As₄Ga₅P [I4̄, #82]; DFT (PBEsol); v_t (polycrystal) 2.974 km/s; Debye temperature from elastic constants 349.9 K
BiLiO₆Ti₂ [P4mm, #99]; hybrid DFT (HSE06); calculated band gap 3.98 eV
Cu3N [Pm-3m]; rev-vdW-DF2; calculated band gap 0.41 eV [measured: optical gap 1.92 eV (anti-ReO3, UV-vis absorption)]
Mg₃S₂Te₄Zn₃ [P3m1, #156]; hybrid DFT (HSE06); calculated direct band gap 1.481 eV; hole effective mass (harmonic mean over directions) 0.365 m_e
CsFrIn₂S₄ [C2, #5]; vdW-DF-cx; hole effective mass (harmonic mean over directions) 1.537 m_e
BaO₄Sr₃ [Pm3̄m, #221], +2% biaxial strain in the (001) plane, other dimensions held; optB88-vdW (remark: without LO-TO splitting); top zone-centre optical mode 312 1/cm
TiZr₃ [Pmm2, #25]; WC; density of electronic states g(E) within roughly 0.2 eV on either side of the Fermi level 1.158 states/eV per atom
BaBrClH [Pm, #6]; DFT (r2SCAN) (remark: doubtful); hole effective mass (harmonic mean over directions) 1.136 m_e
Ge₂NiRuSr [I4̄m2, #119], +1.5% biaxial strain in the (001) plane; DFT (r2SCAN); lattice parameter a 4.138 Å; c-axis length 10.95 Å; D_calc 6.954 g/cm³; average nearest-neighbor distance ⟨d_NN⟩ 2.589 Å; shortest Ru–neighbor distance in the first coordination shell 2.415 Å; d_max from Ru to its first coordination shell 2.415 Å
Ge₂Ru [Pnnm, #58]; DFT (r2SCAN); softest optical mode frequency at q = 0 (negative if unstable) -74.59 1/cm
Al₂BGa₂N₅ [R3m, #160]; DFT (LDA); E_form -1.13 eV atom⁻¹
PbS₄Sc₂ [R3̄m, #166]; hybrid DFT (HSE06); calculated direct band gap 2.580 eV
CsRb₃Se₂ [P4̄m2, #115]; DFT (PBEsol); hole effective mass (harmonic mean over directions) 1.988 m_e; isotropic shear modulus μ (Hill approximation) 6.35 GPa; E_VRH 16.68 GPa; elastic stiffness coefficient c11 23.17 GPa; elastic stiffness coefficient c12 12.12 GPa
Cd₄SSeTe₂ [Cm, #8]; vdW-DF3-opt2; V/N 31.1 Å³ per atom
NbRh₂Ru₄Ta [P4/mmm, #123]; BEEF-vdW; E_form -0.30 eV atom⁻¹
Mg₄S₄SnTe [R3m, #160], on the lattice of Cd4SnS4Te; DFT (PBEsol) (remark: without LO-TO splitting); top zone-centre optical mode 319 1/cm